Task: estimate the HSE result for a Ga vacancy near the interface of Al2O3 on GaN(0001) (4.2 Å deep in GaN from interface 2, the N-polar (0001̄) face of GaN in contact with Al₂O₃, 4-fold N coordinated) (remark: one site in one model; this method missed its lab check).
Answer: vertical level above valence band of GaN (charge 0 to -1) 1.94 eV, relaxation energy after the vertical transition (charge 0 to -1) 0.51 eV, vertical level above valence band of GaN (charge -1 to 0) 0.89 eV, relaxation energy after the vertical transition (charge -1 to 0) 0.54 eV and mass-weighted displacement ΔQ between the charge states (0/-1) 2.7 amu^½ Å